Simulation summary

crystal & space group & case & functional & remark & result \\
\hline
monoclinic ordered SrTe$_{1.5}$Se$_{1.5}$ & Cm, no. 8 & - & r2SCAN+rVV10 & doubtful & hole mass (harmonic mean over directions) 0.432 m_e \\
tetragonal NaGaSe$_2$ & I-42d, no. 122 & - & SOGGA & - & hole mass (harmonic mean over directions) 0.433 m_e; elastic constant C11 66.84 GPa; elastic constant C12 26.08 GPa; elastic constant C13 25.76 GPa; elastic constant C33 23.61 GPa; elastic constant C44 15.84 GPa \\
CsCdInP2 & C2/m & - & PBEsol+D3 & - & hole mass (harmonic mean over directions) 0.750 m_e \\
trigonal BSe & P-3m1, no. 164 & 2D form, 2-layer & EV93 & - & hole mass (harmonic mean over directions) 8.415 m_e \\
cubic Ag$_4$TaNb$_3$O$_{12}$ & Im-3m, no. 229 & - & DFT (r2SCAN) & - & hole mass (harmonic mean over directions) 1.582 m_e \\
rhombohedral Mg$_2$Cd$_3$SSe$_4$ & R3m, no. 160 & - & DFT (r2SCAN) & - & hole mass (harmonic mean over directions) 0.423 m_e \\
monoclinic PdP$_2$S$_6$ & C2, no. 5 & - & v2-sregTM & doubtful & hole mass (harmonic mean over directions) 0.959 m_e \\
monoclinic Sn$_2$SiS$_4$ & Cm, no. 8 & - & TASK & doubtful: the cells may differ in a second way, such as a distortion that only some of them made, so their differences needn't come from the stated change & hole mass (harmonic mean over directions) 0.750 m_e \\
RbMgAgTe2 & I-4m2 & - & DFT (PBEsol) & doubtful & hole mass (harmonic mean over directions) 0.881 m_e \\
barium silver gold fluoride BaAgAuF12 & Pmm2, No. 25 & - & r2SCAN+D3(BJ) & doubtful & hole mass (harmonic mean over directions) 5.489 m_e \\
cubic ordered Rb$_{0.5}$K$_{0.5}$Cl & Fm-3m, no. 225 & - & PBEsol+D3 & - & hole mass (harmonic mean over directions) 1.971 m_e \\
PtTeCl2 & P-1 & sheet, 1 layer & r2SCAN+rVV10 & - & hole mass (harmonic mean over directions) 1.599 m_e \\
Ga6P5Sb & Cm & - & mBEEF & - & hole mass (harmonic mean over directions) 0.213 m_e \\
monoclinic Li$_2$Ga$_2$SeS$_3$ & C2, no. 5 & - & DFT (PBEsol) & - & hole mass (harmonic mean over directions) 0.553 m_e; shear modulus (Hill average) 19.46 GPa; Young's modulus (Hill average) 51.08 GPa; highest zone-centre vibration of the computed cell 384.3 cm⁻¹; median energy of the optical transitions 5.923 eV; energy of mixing from LiGaS2 and LiGaSe2 in the I-42d structure 2.398 meV/atom \\
monoclinic ordered MoS$_{1.5}$Te$_{0.5}$ & P2/m, no. 10 & - & rVV10 & - & hole mass (harmonic mean over directions) 0.956 m_e; shear modulus (Hill average) 31.06 GPa; Young's modulus (Hill average) 77.56 GPa; Poisson's ratio (Hill average) 0.248 \\
cubic Ni$_2$SnO$_4$ & Fd-3m, no. 227 & - & DFT (r2SCAN) & - & hole mass (harmonic mean over directions) 2.024 m_e; shear modulus (Hill average) 58.58 GPa; Young's modulus (Hill average) 159.2 GPa; elastic constant C11 235.7 GPa; elastic constant C12 164.0 GPa; elastic constant C44 81.39 GPa \\
rhombohedral CaTlTeI & R3m, no. 160 & - & SCAN+rVV10 & - & hole mass (harmonic mean over directions) 0.495 m_e \\
monoclinic ZnCd$_3$Ta$_2$N$_6$ & C2/m, no. 12 & - & vdW-DF-C09 & - & hole mass (harmonic mean over directions) 0.542 m_e \\
Ba4NaAgLi2Te4F4 & I-42m & - & DFT (r2SCAN) & - & hole mass (harmonic mean over directions) 0.723 m_e; energy of mixing from Ba2AgLiTe2F2 and Ba2NaLiTe2F2 in the P-4m2 structure 2.335 meV/atom \\
SrAgBiSe3 & P21/m & - & DFT (r2SCAN) & - & hole mass (harmonic mean over directions) 1.233 m_e \\
triclinic BiTeSeCl$_4$ & P-1, no. 2 & - & r2SCAN+D3(BJ) & doubtful & hole mass (harmonic mean over directions) 2.373 m_e \\
orthorhombic BaSn$_2$O$_3$ & Cmcm, no. 63 & - & vdW-DF2 & - & hole mass (harmonic mean over directions) 0.462 m_e \\
monoclinic MgCd$_2$Cl$_6$ & C2/m, no. 12 & - & r2SCAN+D3(BJ) & - & hole mass (harmonic mean over directions) 1.694 m_e \\
monoclinic Ga$_2$BP$_3$ & Cm, no. 8 & - & mBEEF & - & hole mass (harmonic mean over directions) 0.273 m_e \\